First-principles data

When the band of the umbrella of CH3 bonded to C (one mode per cell) at the reacting site after the step O-H* + O-Si(nPr)Cl2* → (O)2Si(nPr)Cl* + HCl (earlier: Si(nPr)Cl3 binds at O-H and loses Cl as HCl) on a-SiO2 (4.1 OH/nm²) (simulation cell of 1.5 nm²) is calculated with r2SCAN+rVV10 (remark: such values missed their lab check in r2SCAN+rVV10; one small patch, and a learned potential made the glass; the product may have lower forms), the harmonic vibrational frequency is 1395 cm^-1.

We ran r2SCAN+rVV10 on calcium and tin co-doped AlN, hexagonal BN-like polymorph with planarity enforced, 16.7% and 16.7% of cation sites respectively (0 GPa, Al32Ca8Sn8N48 quasirandom supercell, single configuration) and found that its mean net Bader charge of Al is 2.50 e, its mean net Bader charge of Ca is 1.41 e, its mean net Bader charge of Sn is 2.09 e and its mean net Bader charge of N is -2.25 e.

We ran PBEsol ΔSCF on r2SCAN+rVV10 geometries on a surface Mo atom (bonded to H and 10 Mo; level with the adsorbate-free surface's top heavy atom; one of 2 alike) beside the adsorbed product of the step B2H6 → H* + B2H5* (B2H6 dissociates at its B-H bond) on bare Mo(110) (coverage 0.89 per nm²) (remark: its lab check passed, but had no case like this; the product may have lower forms) and found that its Mo 3d5/2 BE (vs. EF, one-point calibration to experiment) is 227.71 eV and its Mo 3d5/2 binding energy shift relative to the substrate peak is -0.19 eV.

We ran r²SCAN on vacancy-mediated migration of La in Al1 Ir1 (Pm-3m) (substituting for Al, as a complex with a vacant Al site) (remark: not checked against measurements; the ideal crystal is unstable in this method; an upper bound; activation energies built on it missed their lab check) and found that its migration barrier in all three dimensions is 2.24 eV and its energy of the highest solute–vacancy exchange transition state above the lowest-energy solute–vacancy pair is 0.33 eV.

When the reaction OH* + H2S → SH* + H2O (surface group's replacement) on hydroxyl-covered β-Ga2O3(010) surface bearing 5.8 terminal and 5.8 bridging OH groups nm⁻² (surface supercell of 1.37 nm²) is calculated with r2SCAN+rVV10, the zero-point energy correction to the activation energy from the adsorbed state is -0.07 eV, the zero-point correction to ETS, with the separated reactants as the zero of energy is 0.01 eV, the ZPE correction to the adsorption energy of the unreacted adsorbed state is 0.08 eV and the zero-point correction to ΔE_rxn, from the separated reactants to the separated products is 0.05 eV.

When an F atom (in F2S, which has no bond to the surface; bonded to S; one of 2 alike) of reacted SF4 (split into F2S (with no bond to the surface) and 2 × F (on Si)) on Si(100)-(2×1), with one OH and one H on each dimer, and every OH on the same side of the row (coverage 0.85 per nm²) is calculated with HSE06 ΔSCF on r2SCAN+rVV10 geometries (remark: not checked against measurements; the surface is metastable, as it has a lower form; other products may be lower; less sure, as electrons probably drifted into a level that the hole pulls down; a charge-transfer final state, so the main line may lie higher), the F 1s chemical shift referenced to gas-phase SF4, mean of 4 F bonded to S is -2.29 eV.

When the reaction HCOO* → HCO* + O* on Rh(100) is calculated with rev-vdW-DF2 (remark: this method missed its lab check), the intrinsic activation energy of the surface step, from the adsorbed reactant is 0.89 eV.

We ran r2SCAN+rVV10 on a Ta atom (in C10H30N5Ta; bonded to 5 N, and to O of the surface) of reacted Ta(NMe2)5 (split into C8H24N4Ta (on Hf and O) and C2H6N (on Hf)) on bare monoclinic HfO2(001) (coverage 0.95 per nm²) (remark: the surface is metastable, as it has a lower form; includes a rearrangement of the slab; other products may be lower) and found that its shortest Ta–N bond length is 1.98 Å, its longest Ta–N bond is 2.70 Å, its Ta–O bond length to the surface is 2.04 Å and its perpendicular height above the outermost heavy atom of the adsorbate-free substrate is 2.1 Å.

We ran transition-state theory with Eckart tunneling on PBE0-D3(BJ)//ωB97X-D3(BJ) on the gas-phase ligand exchange Mo((CH3)3CN)2(N(CH3)2)2 + SiH(CH3)3 → MoH((CH3)3CN)2(N(CH3)2) + Si(CH3)3(N(CH3)2) (remark: not checked against measurements) and found that its log10 of the bimolecular rate constant in cm³/(molecule·s) at 100 °C (high-pressure limit) is -26.5, its log10 of the bimolecular rate constant in cm³/(molecule·s) at 200 °C (high-pressure limit) is -24.6, its log10 of the bimolecular rate constant in cm³/(molecule·s) at 300 °C (high-pressure limit) is -23.3 and its log10 of the bimolecular rate constant in cm³/(molecule·s) at 400 °C (high-pressure limit) is -22.4.

When Co on the Si site (CoSi) in sinoite (Si2N2O) (charge -2, spin 3/2, about C1 symmetry, nucleus: Co with 1 O at 1.87 Å and 3 N at 1.95 to 1.96 Å, part of the defect and with the most spin) is calculated with HSE06 (remark: transition-metal guests' couplings missed their lab check; the orbital term is left out, and may be large), the isotropic hyperfine coupling constant of ⁵⁹Co is -129 MHz and the anisotropic ⁵⁹Co hyperfine parameter b (A∥ = a + 2b) is 23.4 MHz.

We ran r²SCAN on an O atom (bonded to 4 Zn; 2.85 Å from the defect) at interstitial H (charge -1; as H on metal; nearest metals Zn at 1.9 Å, In at 1.9 Å, Zn at 1.9 Å, Zn at 3.2 Å and Zn at 3.2 Å) in non-crystalline In-Zn oxide of metal composition In:Zn = 1:2 (remark: not checked against measurements; a learned potential made the glass; usually not the lowest form at this charge; includes a lasting rearrangement of the glass; without the cell's charged background, about 0.2 eV higher per unit of positive charge; with the core hole its sign may differ) and found that its initial-state O 1s core-level binding energy shift relative to the O average in the defect-free film is 0.24 eV and its initial-state O 1s core-level binding energy shift relative to the same atom in the defect-free structure is 0.17 eV.

When atomic P on the TiN(100) surface (phosphorus coverage of 1.4 nm⁻², most stable position) is calculated with RPBE on rescaled rev-vdW-DF2 geometries (remark: the same calculation in rev-vdW-DF2 missed its lab check on pure metals), the P adsorbate formation energy relative to PH3(g) less 3/2 H2(g) (negative means exothermic) is 0.27 eV.

We ran r2SCAN+rVV10 on the reaction AsH2C(CH3)3(g) → AsHC(CH3)3* + H* (dissociative adsorption; AsHC(CH3)3 goes to the Ga atom and H to the Sb atom) at two bonded surface atoms (bare Ga and bare Sb) on clean GaSb(110) surface (surface supercell of 1.58 nm²) and found that its net charge of the reacting Sb atom from Bader analysis of the transition state is -0.24 e, its net charge of the reacting Ga atom from Bader analysis of the transition state is 0.40 e, its net charge of the reacting As atom from Bader analysis of the transition state is 0.30 e and its net charge of the reacting H atom from Bader analysis of the transition state is -0.11 e.

We ran optB88-vdW//rev-vdW-DF2 on cyclo[CH2CH2CH2CH2CH2CH2] on the Si-terminated (021) surface of C49-TiSi2 (a < c < b setting) (remark: the same calculation in rev-vdW-DF2 missed its lab check on binding energies) and found that its Gibbs adsorption energy within the harmonic approximation at 200 °C and 10 Pa is 0.59 eV, its Gibbs adsorption energy within the harmonic approximation at 300 °C and 10 Pa is 0.81 eV and its Gibbs adsorption energy within the harmonic approximation at 400 °C and 10 Pa is 1.02 eV.

When Sn_Ru at the Σ5 (310)[001] STGB of CsCl-type RuAl (Ru-site substitution at the loosest site, GB area per solute 0.84 nm²) is calculated with r²SCAN (remark: not checked against measurements), the E_seg relative to a substitutional site in bulk RuAl (negative if bound) is -0.87 eV.

When O diffusion along the coincidence interface of Cu(111) with C-terminated 3C-SiC(-1-1-1) (matched at 13:9 surface cells, rotated by 13.9°, SiC strained by -1.4% and -1.4%) is calculated with RPBE (remark: the same calculation in r2SCAN missed its lab check; an idealized interface), the energy of O in the substitutional position above its ground-state configuration there is 0.00 eV and the energy of the O interstitial relative to the lowest-energy O configuration there is 0.20 eV.

We ran binary-encounter-Bethe (BEB) theory on G0W0 levels//ωB97X-D3(BJ) on gaseous Co(MeCp) (name: (methylcyclopentadienyl)cobalt) (remark: not checked against measurements) and found that its ⟨σ_ion v⟩ for Maxwellian electrons at kT_e = 2 eV is 1.4e-15 m³/s, its ⟨σ_ion v⟩ for Maxwellian electrons at kT_e = 3 eV is 7.3e-15 m³/s, its ⟨σ_ion v⟩ for Maxwellian electrons at kT_e = 5 eV is 3.5e-14 m³/s and its ⟨σ_ion v⟩ for Maxwellian electrons at kT_e = 10 eV is 1.5e-13 m³/s.

We ran r²SCAN on diffusion of interstitial H in Mo1 Si2 (I4/mmm) (remark: not checked against measurements) and found that its diffusion barrier in the (001) plane without zero-point correction is 0.36 eV and its ZPE-corrected diffusion barrier in the (001) plane is 0.36 eV.

When the ligand transfer F* + Si(CH3)4 → CH3* + SiF(CH3)3, which hands CH3 to a top Y atom (originally bonded to 3 O and 3 F) on Y2O3(111) (bixbyite, Ia-3, fluorinated surface, 3.1 F/nm²) (cell area 1.94 nm²) is calculated with RPBE//r2SCAN+rVV10 (remark: not checked against measurements; the reagent may bind far more strongly at the surface's O), the adsorption energy of the unreacted molecule (negative = exothermic) is 0.24 eV.

We ran RPBE on rescaled r2SCAN geometries on the V_Ti–O complex in Al1 N1 Ti2 (P6_3/mmc) (O coordination: 3 Al + 1 Ti, incl. E_f of the Ti vacancy, μ_O from O2(g), μ_Ti from elemental Ti) (remark: not checked against measurements) and found that its solution energy without ZPE correction is -0.03 eV and its solution energy including r2SCAN zero-point energy is 0.01 eV.

When the reaction cyclo[CH2CH2CH2CHCH]* → cyclo[CH2CH2CHCHCH]* + H* on Mo/N-terminated β-Mo2N(001) is calculated with harmonic transition-state theory on RPBE//rev-vdW-DF2, the lg(k_fwd/s⁻¹) at 200 °C is 7.6, the lg(k_fwd/s⁻¹) at 300 °C is 8.5, the lg(k_fwd/s⁻¹) at 400 °C is 9.1, the log10 of the reverse reaction rate per site in s⁻¹ at unit coverages and 300 °C is 6.5 and the log10 of the fraction of gas-phase collisions with the surface that lead to reaction at 300 °C is -7.6.

When a pair made of substitutional P and substitutional Sb (PGe–SbGe) in Ge-I (net spin moment: 0 μB for charge +2, 1 μB for charge +1) is calculated with HSE06 (remark: one charge is never the lowest (negative U); the pair isn't bound at some charges), the trap level Et − Ev (+2/+1) is 0.48 eV and the trap depth Ec − Et (+2/+1) is 0.31 eV.

We ran r²SCAN on B on Al's site at the As core of the 90° Shockley partial in AlAs (F-43m) (Burgers vector 1/6⟨112⟩, line along ⟨110⟩, glide plane (111), core structure: glide set, with the double-period reconstruction, one defect per 16.1 Å of line) and found that its nearest-neighbor distance of B at the dislocation core, charge state 0 is 2.11 Å, its Löwdin atomic charge of B at the dislocation core (defect charge state 0) is -0.37 e, its distance of the lowest-energy site from the dislocation core centre, charge state 0 is 4.2 Å and its excess Voronoi volume of its most stable site in the clean dislocation core, for charge state 0 is -3.6 %.

When the etch step (*N)3Si(OH) + H2O(g) → (*N)2Si(OH)2 + *NH (H2O breaking the Si-N back bond) on amorphous Si3N4 with 4.3 NH2 and 4.3 NH per nm² (at the Si that starts bonded to O at 1.65, N at 1.74, N at 1.75 and N at 1.77 Å, whose 1.77 Å bond breaks, 1.16 nm² cell) is calculated with r2SCAN+rVV10 (remark: one patch of a glass that a learned potential made; one site of one small amorphous model; the surface is metastable, as it has a lower form), the energy of the highest occupied state of the initial slab, referenced to vacuum is -4.68 eV, the slab LUMO energy vs. vacuum before the reaction step is -0.86 eV, the change in outward dipole moment per cell from the initial surface to the transition state is -0.09 e Å and the charge q on the reacting N at the TS geometry by Hirshfeld partitioning is -0.27 e.

When Ta migration by the interstitial mechanism in Ni3Si (Pm-3m) is calculated with PBEsol on r2SCAN geometries (remark: not checked against measurements; a lower, disordered structure isn't counted), the migration barrier in all three dimensions is 2.15 eV and the transition-state solution energy of Ta, highest saddle, vs. elemental bulk Ta is 6.24 eV.

When a Zn atom (bonded to 4 O; 2.92 Å from the defect) at interstitial H (charge -1; as a hydroxyl; nearest metals Zn at 2.5 Å, Zn at 2.6 Å, Zn at 2.7 Å, Zn at 2.8 Å and Zn at 2.9 Å) in non-crystalline Ga-Zn oxide of metal composition Ga:Zn = 1:5 is calculated with LAK on r2SCAN geometries (remark: such values missed their lab check; a learned potential made the glass; metals trap two of the electrons, and in HSE06 such forms are almost never as stable as charge +1; includes a lasting rearrangement of the glass), the ⁶⁷Zn quadrupolar coupling constant C_Q is 16.3 MHz.

When CH3CH2OH on Cl/Ru(0001) at an Cl precoverage of 5.9 atoms/nm² (A = 1.02 nm²) is calculated with optB88-vdW//rev-vdW-DF2 (remark: the same calculation in rev-vdW-DF2 missed its lab check on clean surfaces), the E_ads (negative if bound) is -1.12 eV and the adsorption energy penalty vs. the clean surface (positive = weaker binding) is -0.24 eV.

We ran RPBE on r2SCAN+rVV10 geometries on a ferroelectric o-phase (Pca21) HfO2 (001) layer between two grounded Mo (110) contacts (8 cation planes thick, bcc Mo strained to fit the film, abrupt single-domain model, polarization counted from cubic fluorite, with 1/2 O removed and 1/2 N added for each outermost cation at its top interface) (remark: not checked against measurements; such voltages were far off in lab checks, mostly with the wrong sign) and found that its Vbi at D = 0 (top electron barrier minus bottom) is -0.26 V.

When Ag_Al substitution at the Σ5 (310)[001] STGB in Cu3Au-type Al3Sc (solute coverage 0.95 atoms/nm²) is calculated with LAK + Landauer transport (remark: the same calculation in r2SCAN missed its lab check on pure metals' clean boundaries; may not be converged), the increase in resistance-area product over the clean boundary is 0.070 fΩ m², the specific resistance is 1.88 fΩ m², the mean electron reflectance is 52.1 % and the areal Landauer conductance is 0.2769 ×10¹⁵ S/m².

When the reaction Al(CH3)2* + H* → AlCH3* + CH4(g) (elimination from an adsorbed fragment; the group's CH3 leaves with the other site's H) at two bonded surface atoms (In-H and N-Al(CH3)2) on otherwise bare InN(10-10) (surface supercell of 1.61 nm²) is calculated with r2SCAN+rVV10 (remark: not checked against measurements; the initial surface has a lower form; the surface rearranged as it relaxed), the ΔE_rxn (separated products) is -0.01 eV and the pre-desorption reaction energy (to adsorbed products) is -0.25 eV.

When the reaction OH* + phenol → OPh* + H2O (surface group's replacement) on hydroxylated anatase TiO2(001), OH_t density = 4.7 nm⁻² (t = terminal) (surface supercell of 1.28 nm²) is calculated with r2SCAN+rVV10 (remark: not checked against measurements), the activation barrier relative to the adsorbed state is 0.49 eV, the ΔE‡ measured from the infinitely separated reactants is -0.42 eV, the energy barrier of the reverse surface reaction, from adsorbed products is 0.22 eV and the overall kinetic barrier for reaction and desorption (largest cumulative climb between any state and a later one) is 0.66 eV.

We ran RPBE on Mg diffusion along the Σ11 (113)[1-10] symmetric tilt grain boundary in fcc Ir (remark: the same calculation in r2SCAN missed its lab check) and found that its migration barrier of the Mg_Ir–V_Ir complex in the [1-10] direction is 1.73 eV and its migration barrier of the Mg_Ir–V_Ir complex in the [33-2] direction is 2.61 eV.